r²SCAN run on antipolar orthorhombic (Pbca) Hf0.5Zr0.5O2 with La on 6.25% of the cation sites and compensating vacancies on 1.56% of the O sites, clamped to the polar phase's (001) plane at -1% biaxial strain, in its own lowest orientation, one quasi-random Hf15Zr15La2O63 cell (remark: not checked against measurements) finished: calculated band gap (counting any defect levels) = 4.14 eV
HSE06 on r2SCAN+rVV10 geometries run on Cd:Hf0.5Zr0.5O2 in the antipolar Pbca phase, 6.25 cation% Cd, with compensating V_O on 3.12% of O sites, unstressed, disorder represented by a single Hf15Zr15Cd2O62 quasirandom cell (remark: not checked against measurements) finished: calculated band gap (counting any defect levels) = 4.80 eV
G0W0@r2SCAN on r2SCAN+rVV10 geometries run on wurtzite polymorph of AlN, (0001) epitaxial film, in-plane biaxial strain +2% (remark: the same calculation in HSE06 missed its lab check) finished: calculated band gap = 5.96 eV
HSE06 on r2SCAN+rVV10 geometries run on Sc-doped wurtzite GaN with Sc on 41.7% of cation sites, confined to alternate (0001) planes, fully relaxed Ga28Sc20N48 supercell (remark: this method missed its lab check) finished: calculated band gap (counting any defect levels) = 3.55 eV